DFT results

With PBEsol, we obtain for the (11-20) surface of ZrWC [P3m1] (4.7 Å film) an avg. NN distance rNN of 2.090 Å, an extent of the slab's atomic coordinates along the surface normal of 3.243 Å and a shortest interatomic distance of 2.007 Å. With PBEsol, we obtain for a (110)-oriented AlNiRuTi surface [P4mm] (10.7 Å thick layer) an avg. NN distance rNN of 2.498 Å, an extent of the slab's atomic coordinates along the surface normal of 8.757 Å and a shortest interatomic distance of 2.422 Å. Calculations on a (010)-oriented In2Sc2YN5 surface [Immm] (9.3 Å thick layer) with PBEsol yield an avg. NN distance rNN of 2.253 Å, an extent of the slab's atomic coordinates along the surface normal of 7.100 Å and a shortest interatomic distance of 2.163 Å. Calculations on a nanosheet of GeIn2Te4 [R-3m] (2-layer-thick film) with r2SCAN+rVV10 yield an avg. NN distance rNN of 2.905 Å, a vertical distance between the top and bottom atoms of 23.94 Å and a mean interlayer d-spacing of 13.60 Å. With PBEsol, we obtain for a (100)-oriented Ag3CsS2 surface [C2/m] (7.3 Å thick layer) an avg. NN distance rNN of 2.583 Å, an extent of the slab's atomic coordinates along the surface normal of 6.725 Å and a shortest interatomic distance of 2.356 Å. With rev-vdW-DF2, we obtain for a nanosheet of GeBiSbTe4 [R3m] (2-layer-thick film) an avg. NN distance rNN of 3.007 Å, a vertical distance between the top and bottom atoms of 25.11 Å and a mean interlayer d-spacing of 13.95 Å. With PBEsol, we obtain for the (11-20) surface of CrCdSTe [P3m1] (7.6 Å film) an avg. NN distance rNN of 2.493 Å, an extent of the slab's atomic coordinates along the surface normal of 6.441 Å and a shortest interatomic distance of 2.263 Å. Calculations on a (010)-oriented ordered Sn0.5Ge0.5Te surface [Cm] (6.4 Å thick layer) with r2SCAN yield an avg. NN distance rNN of 2.750 Å, an extent of the slab's atomic coordinates along the surface normal of 4.201 Å and a shortest interatomic distance of 2.528 Å. With PBEsol, we obtain for a thin (001)-oriented layer of nickel monosilicide (thickness ~11 Å, Pt replacing the outermost Ni atoms) an avg. NN distance rNN of 2.278 Å, a vertical distance between the top and bottom atoms of 10.20 Å and a substituent–host nearest-neighbor distance in the film of 2.386 Å. With PBEsol, we obtain for a nanosheet of In2Al4TeSe3S2 an avg. NN distance rNN of 2.428 Å, a vertical distance between the top and bottom atoms of 5.207 Å, a cell parameter a of 6.573 Å, a unit-cell parameter b of 6.577 Å, an average distance d_avg from In to the 4 nearest atoms of 2.667 Å and an average distance d_avg from Al to the 4 nearest atoms of 2.478 Å. Calculations on a nanosheet of WNbSe3S [Cm] (2-layer-thick film) with PBE+D3(BJ) yield an avg. NN distance rNN of 2.491 Å, a vertical distance between the top and bottom atoms of 9.614 Å and a mean interlayer d-spacing of 6.196 Å. With PBEsol, we obtain for the (001) surface of MgZn2O3 [Immm] (18.0 Å film) an avg. NN distance rNN of 2.086 Å, an extent of the slab's atomic coordinates along the surface normal of 16.35 Å and a shortest interatomic distance of 2.014 Å. Calculations on a (001)-oriented TiGeO4 surface [I41/a] (10.2 Å thick layer) with PBEsol yield an avg. NN distance rNN of 1.835 Å, an extent of the slab's atomic coordinates along the surface normal of 9.544 Å and a shortest interatomic distance of 1.777 Å. Calculations on a (110)-oriented rock-salt silver chloride surface [Fm-3m] (21.2 Å thick layer) with PBEsol yield an avg. NN distance rNN of 2.681 Å, an extent of the slab's atomic coordinates along the surface normal of 19.35 Å and a shortest interatomic distance of 2.608 Å. With PBEsol, we obtain for a (11-20)-oriented Al4NiRu surface [R-3m] (6.1 Å thick layer) an avg. NN distance rNN of 2.428 Å, an extent of the slab's atomic coordinates along the surface normal of 4.255 Å and a shortest interatomic distance of 2.391 Å. With PBEsol, we obtain for a (010)-oriented beta-tungsten diphosphide surface (16.7 Å thick layer) an avg. NN distance rNN of 2.272 Å, an extent of the slab's atomic coordinates along the surface normal of 15.73 Å and a shortest interatomic distance of 2.146 Å. With PBE, we obtain for a (001)-oriented CrB-type strontium monosilicide surface (8.1 Å thick layer) an avg. NN distance rNN of 2.826 Å, an extent of the slab's atomic coordinates along the surface normal of 6.598 Å and a shortest interatomic distance of 2.387 Å. Calculations on a (001)-oriented magnesium metagermanate surface [C2/m] (17.2 Å thick layer) with PBE yield an avg. NN distance rNN of 1.813 Å, an extent of the slab's atomic coordinates along the surface normal of 16.09 Å and a shortest interatomic distance of 1.717 Å. With rVV10, we obtain for a nanosheet of BiSnSbS4 [R3m] (layer number N = 1) an avg. NN distance rNN of 2.814 Å, a vertical distance between the top and bottom atoms of 10.11 Å and a cell parameter a of 4.050 Å. With rVV10, we obtain for a nanosheet of zinc tungstate [C2/c] (layer number N = 1) an avg. NN distance rNN of 1.869 Å, a vertical distance between the top and bottom atoms of 4.499 Å, a cell parameter a of 4.830 Å and a unit-cell parameter b of 4.844 Å. With PBEsol, we obtain for a (001)-oriented bcc potassium surface (13.0 Å thick layer) (remark: doubtful) an avg. NN distance rNN of 4.491 Å, an extent of the slab's atomic coordinates along the surface normal of 10.45 Å and a shortest interatomic distance of 4.477 Å. With PBEsol, we obtain for a (100)-oriented ordered TiNiGe0.5Si0.5 surface [Pmn21] (5.5 Å thick layer) an avg. NN distance rNN of 2.372 Å, an extent of the slab's atomic coordinates along the surface normal of 4.214 Å and a shortest interatomic distance of 2.237 Å. With LDA, we obtain for a (100)-oriented ordered PdSn0.5Ge0.5 surface [Pmn21] (3.6 Å thick layer) an avg. NN distance rNN of 2.471 Å, an extent of the slab's atomic coordinates along the surface normal of 3.007 Å and a shortest interatomic distance of 2.414 Å. With PBEsol, we obtain for the (100) surface of Pt2Si [I4/mmm] (11.8 Å film) an avg. NN distance rNN of 2.437 Å, an extent of the slab's atomic coordinates along the surface normal of 9.951 Å and a shortest interatomic distance of 2.402 Å.